Compound, Symmetry, Case, Theory, Remark, Energy of the lowest plasmon for the best-conducting or the mean polarisation [eV]
orthorhombic Ga9Co2Dy3, #71, -, "r²SCAN, for the best-conducting or the mean polarisation", above a zero of ε1 at 0.45 eV that is too damped to count, 14.84
rhombohedral TiScN2, #166, -, "r²SCAN, for the best-conducting or the mean polarisation", -, 1.98
Y4ZnTe3, Cmcm, "wavelength: 633, thickness: 10", "r²SCAN+rVV10, for the best-conducting or the mean polarisation", above a zero of ε1 at 2.15 eV that is too damped to count, 15.37
rhombohedral In3ZnNa2, #166, -, "r²SCAN, for the best-conducting or the mean polarisation", -, 10.68
orthorhombic SnNi2Dy6, #71, -, "r²SCAN, for the best-conducting or the mean polarisation", above a zero of ε1 at 0.95 eV that is too damped to count, 13.25
orthorhombic Zn5Nd6, #71, -, "r²SCAN, for the best-conducting or the mean polarisation", above a zero of ε1 at 1.44 eV that is too damped to count, 12.11
hexagonal Al3Zr5C, #193, -, "r²SCAN, for the best-conducting or the mean polarisation", above a zero of ε1 at 1.17 eV that is too damped to count, 16.25
orthorhombic YCaSi2, #38, -, "r²SCAN, for the best-conducting or the mean polarisation", above a zero of ε1 at 1.40 eV that is too damped to count, 14.08
SrCaAg, P21/c, -, "r²SCAN, for the best-conducting or the mean polarisation", -, 4.32
Hf4ZrN5, I4/m, -, "r²SCAN, for the best-conducting or the mean polarisation", -, 3.47
MnP-type NiSi, Pnma, "wavelength: 555, thickness: 10", "PBEsol, for the best-conducting or the mean polarisation", above a zero of ε1 at 1.23 eV that is too damped to count, 20.05
tetragonal CoLaSiN, #129, -, "r²SCAN, for the best-conducting or the mean polarisation", above a zero of ε1 at 2.04 eV that is too damped to count, 13.90
cubic SnSc3N, #221, -, "r²SCAN, for the best-conducting or the mean polarisation", above a zero of ε1 at 0.67 eV that is too damped to count, 14.83
monoclinic Sn2RbSb2, #12, -, "r²SCAN+rVV10, for the best-conducting or the mean polarisation", above a zero of ε1 at 0.85 eV that is too damped to count, 11.56
half-Heusler CoNbSb, #216, -, "r²SCAN, for the best-conducting or the mean polarisation", above a zero of ε1 at 0.75 eV that is too damped to count, 18.80
tetragonal InPtGe, #129, -, "r²SCAN, for the best-conducting or the mean polarisation", above a zero of ε1 at 4.81 eV that is too damped to count, 14.19
tetragonal TcTa8, #139, -, "r²SCAN+rVV10, for the best-conducting or the mean polarisation", above a zero of ε1 at 1.89 eV that is too damped to count, 22.38
orthorhombic ZnPdY, #62, -, "r²SCAN, for the best-conducting or the mean polarisation", above a zero of ε1 at 6.88 eV that is too damped to count, 12.52
monoclinic Zr7N8, #12, -, "r²SCAN+rVV10, for the best-conducting or the mean polarisation", -, 2.31
orthorhombic HgPbSe, #67, -, "r²SCAN+rVV10, for the best-conducting or the mean polarisation", above a zero of ε1 at 0.65 eV that is too damped to count, 12.54
ScNiGa3, Pnma, -, "r²SCAN, for the best-conducting or the mean polarisation", above a zero of ε1 at 1.39 eV that is too damped to count, 14.83
L12 Fe3Ge, -, -, "r²SCAN+rVV10, for the best-conducting or the mean polarisation", above a zero of ε1 at 1.62 eV that is too damped to count, 18.67
hexagonal In3Pt2Sc3, #189, -, "r²SCAN, for the best-conducting or the mean polarisation", above a zero of ε1 at 2.71 eV that is too damped to count, 12.45
orthorhombic V4C3, #65, -, "r²SCAN, for the best-conducting or the mean polarisation", above a zero of ε1 at 1.26 eV that is too damped to count, 12.99